First-principles data

We ran DFT (PBEsol) on the (11-20) face of Ni2SbSn [No. 187] (d_slab = 9.8 Å) and found that its D(E) averaged from about 0.2 eV below to about 0.2 eV above EF is 0.620 states/eV per atom.

We ran DFT (PBEsol) on the (110) face of Pd2TiZr [No. 123] (d_slab = 6.5 Å) and found that its D(E) averaged from about 0.2 eV below to about 0.2 eV above EF is 1.022 states/eV per atom.

When a (10-10)-oriented film of Ag6CaSr2 (~7 Å thick ({11-20} of the parent hexagonal lattice), outermost Ag replaced by Cd) is calculated with GAM (remark: doubtful), the D(E) averaged from about 0.2 eV below to about 0.2 eV above EF is 0.713 states/eV per atom.

We ran r2SCAN meta-GGA on a (111)-oriented film of In2La6N (~12 Å thick, indexed on the ordered crystal's axes) and found that its D(E) averaged from about 0.2 eV below to about 0.2 eV above EF is 1.052 states/eV per atom.

When AlAsC2Mn4 [No. 187] is calculated with DFT (PBEsol), the D(E) averaged from about 0.2 eV below to about 0.2 eV above EF is 0.567 states/eV per atom, the DOS spin polarization near EF is -28.48 %, the G_VRH is 99.91 GPa, the Young's modulus E in the Hill approximation is 257.2 GPa, the c11 is 322.0 GPa and the c12 is 127.4 GPa.

When a (10-11)-oriented film of Co6V7 (around 8 Å in thickness) is calculated with r2SCAN meta-GGA (remark: doubtful: the cells may be in different spin or electronic states, so their differences needn't come from the stated change), the D(E) averaged from about 0.2 eV below to about 0.2 eV above EF is 1.382 states/eV per atom.

When the (100) face of Al4CoNiRu2 [No. 139] (d_slab = 10.4 Å) is calculated with HSE06 hybrid DFT, the D(E) averaged from about 0.2 eV below to about 0.2 eV above EF is 0.356 states/eV per atom.

We ran r²SCAN+SOC on the (001) face of RhTa [No. 10] (d_slab = 11.3 Å) and found that its D(E) averaged from about 0.2 eV below to about 0.2 eV above EF is 0.694 states/eV per atom.

When the (100) surface of Pd3Ni7 [C2/m] (6.4 Å film) is calculated with DFT (PBEsol), the D(E) averaged from about 0.2 eV below to about 0.2 eV above EF is 1.708 states/eV per atom, the DOS spin polarization near EF is -78.39 % and the maximum local spin moment is 0.816 Bohr magnetons.

When the (110) face of B1 plutonium monotelluride (d_slab = 6.5 Å) is calculated with mBEEF, the D(E) averaged from about 0.2 eV below to about 0.2 eV above EF is 3.517 states/eV per atom, the DOS spin polarization near EF is 100 % and the maximum local spin moment is 5.845 Bohr magnetons.

When the (0001) face of Ta2W5 [No. 166] (d_slab = 12.9 Å) is calculated with DFT (PBEsol), the D(E) averaged from about 0.2 eV below to about 0.2 eV above EF is 0.654 states/eV per atom.

When the (001) surface of CrCoP [Pnma] (13.1 Å film) is calculated with TM, the D(E) averaged from about 0.2 eV below to about 0.2 eV above EF is 0.718 states/eV per atom, the DOS spin polarization near EF is 43.89 % and the maximum local spin moment is 2.918 Bohr magnetons.

When the (001) face of GaInZn [No. 12] (d_slab = 11.9 Å) is calculated with HSE03+SOC (remark: doubtful), the D(E) averaged from about 0.2 eV below to about 0.2 eV above EF is 0.334 states/eV per atom.

We ran HSE06 hybrid DFT on the (110) face of CuFePt [No. 44] (d_slab = 8.6 Å) and found that its D(E) averaged from about 0.2 eV below to about 0.2 eV above EF is 0.302 states/eV per atom, its DOS spin polarization near EF is -19.50 % and its maximum local spin moment is 3.537 Bohr magnetons.

When the (100) face of GaNb6Pt [No. 139] (d_slab = 9.5 Å) is calculated with DFT (PBEsol) (remark: doubtful), the D(E) averaged from about 0.2 eV below to about 0.2 eV above EF is 1.107 states/eV per atom.

We ran HSE06 hybrid DFT on the (110) surface of Zr5Rh4Cu [P4/mmm] (4.6 Å film) and found that its D(E) averaged from about 0.2 eV below to about 0.2 eV above EF is 0.643 states/eV per atom.

We ran HSE06 hybrid DFT on the (101) surface of TiCuSn4 [P4/mcc] (6.3 Å film) and found that its D(E) averaged from about 0.2 eV below to about 0.2 eV above EF is 0.401 states/eV per atom.

When the (11-20) face of CuGa3Sc2 [No. 156] (d_slab = 10.5 Å) is calculated with r2SCAN meta-GGA, the D(E) averaged from about 0.2 eV below to about 0.2 eV above EF is 0.504 states/eV per atom.

We ran OFR2 on HfNbSnTi [No. 99] and found that its D(E) averaged from about 0.2 eV below to about 0.2 eV above EF is 0.696 states/eV per atom and its average Fermi velocity is 3.707 10⁵ m/s.

We ran BEEF-vdW on the (10-11) face of dititanium nitride [No. 162] (d_slab = 12.9 Å) and found that its D(E) averaged from about 0.2 eV below to about 0.2 eV above EF is 0.929 states/eV per atom.

We ran r²SCAN+SOC on the (110) face of Hf4Rh5Sc [No. 123] (d_slab = 9.2 Å) and found that its D(E) averaged from about 0.2 eV below to about 0.2 eV above EF is 0.534 states/eV per atom.

We ran HSE06 hybrid DFT on the (100) face of Mo7W5 [No. 12] (d_slab = 6.7 Å) (remark: doubtful) and found that its D(E) averaged from about 0.2 eV below to about 0.2 eV above EF is 0.607 states/eV per atom.

We ran AM05 on the (110) surface of VCo3Ga2 [P4/mmm] (5.7 Å film) and found that its D(E) averaged from about 0.2 eV below to about 0.2 eV above EF is 1.002 states/eV per atom, its DOS spin polarization near EF is -31.84 % and its maximum local spin moment is 1.137 Bohr magnetons.

When CrKO6Os [No. 149] is calculated with DFT-LDA (remark: not the ground state), the D(E) averaged from about 0.2 eV below to about 0.2 eV above EF is 0.524 states/eV per atom, the DOS spin polarization near EF is 11.55 % and the maximum local spin moment is 1.732 Bohr magnetons.